Calculated properties

LAK gives GaAlN2 (space group P-6m2) a volume of 11 Å³/atom.
DFT (LDA) predicts that IrCuAl6 (space group P-6m2) (under an applied pressure of 2.5 GPa) has a density of states within about 0.2 eV of the Fermi level of 0.318 states/eV per atom.
DFT-PBE gives CoCuSnBi (space group P3m1) (same cell size and shape as AuCuSnBi) a density of states within about 0.2 eV of the Fermi level of 0.820 states/eV per atom, a mean Fermi velocity of 3.593 10⁵ m/s, a spin polarisation near the Fermi level of -7.99 % and a largest spin moment on one atom of 0.261 μB.
DFT-r2SCAN gives a two-dimensional structure of InI3 a lowest optical phonon at the zone centre (negative if imaginary) of 39.38 cm⁻¹.